Calculated properties

We ran WC on Hf2O8TiZr (#10) (uniaxially strained by +0.5% along [001]) and found that its me* is 1.45 m_0.

When CsF6Rb2Sc (#87) (+2.4% biaxial strain in (110), no Poisson relaxation) is calculated with LAK, the me* is 0.52 m_0.

When F6Pb2Sr (#139) is calculated with DFT-PBE, the me* is 1.58 m_0.

When a nanosheet of BiBr4Li is calculated with DFT (LDA), the me* is 0.38 m_0.

We ran DFT-PBEsol on GeO4Ti (#115) and found that its me* is 0.36 m_0.

We ran DFT-PBEsol on GeN3O2Y3 (#42) (with the lattice vectors of La3GeN3O2) (remark: doubtful: a control may not isolate what it is meant to, or may not be quite as described) and found that its me* is 0.72 m_0.

When strontium selenide (#225) (+1.2% [001]/[110] shear strain) is calculated with DFT (LDA) (remark: doubtful), the me* is 0.36 m_0.

As measured, SnO2 (P42/mnm) has an electron mass of 0.3 m_e (density-of-states). We ran WC on tin dioxide (#137) and found that its me* is 0.15 m_0.

When Al2In5N7 (#5) (biaxially strained by +1.6% in the (001) plane) is calculated with DFT-PBEsol, the me* is 0.07 m_0.

When LaNbO8ScTa (#3) is calculated with DFT (r2SCAN), the me* is 2.11 m_0.

We ran DFT-PBE on N2O3Zr3 (#36) (biaxially strained by -2.25% in the (001) plane) and found that its me* is 1.11 m_0.

We ran DFT-PBEsol on NaTlO (P63mc) and found that its me* is 0.26 m_0.

When TiO2 (anatase, I41/amd) is measured, the electron mass is 1 m_e (approximate). We ran DFT-PBE on rutile (titanium dioxide) (remark: doubtful) and found that its me* is 0.85 m_0.

We ran DFT-PBEsol on potassium fluoride (#225) (uniaxially strained by +1% along [001]) and found that its me* is 0.54 m_0.

Experiment gives unstrained AlAs (F-43m) an electron mass of 0.34 m_e (300 K, density-of-states, per valley). We ran SCAN on zincblende aluminum arsenide (#216) (+2.4% axial strain along [001] at fixed cross-section) and found that its me* is 0.32 m_0.

We ran DFT (r2SCAN) on HfZr3O8 (Amm2) (+1% biaxial strain in the (010) plane, other dimensions held) and found that its me* is 0.89 m_0.

When Ga4S3Se (#156) (biaxially strained by +0.5% in the (0001) plane) is calculated with r2SCAN+D3(BJ), the me* is 0.53 m_0.

When Cd2Pb2S3Se (#156) is calculated with DFT-PBEsol, the me* is 0.28 m_0.

We ran DFT (LDA) on SnMgSiGeN4 (Cm) (-1% biaxial strain in the (001) plane) and found that its me* is 0.52 m_0.

When HfO9Sr3TiZr (#38) (pressure: 5 GPa) is calculated with DFT (LDA), the me* is 0.61 m_0.

When GaIn3Te4 (#156) (-3% biaxial strain in (0001), no Poisson relaxation) is calculated with PBE+D3 (remark: doubtful), the me* is 0.07 m_0.

We ran BLYP on SSe2TeZn4 (#8) and found that its me* is 0.08 m_0.

We ran DFT-PBEsol on GaN6Y5 (#187) and found that its me* is 0.34 m_0.

We ran DFT-PBEsol on lithium beryllium silicate (#20) (-1.5% biaxial strain in (001), no Poisson relaxation) and found that its me* is 0.57 m_0.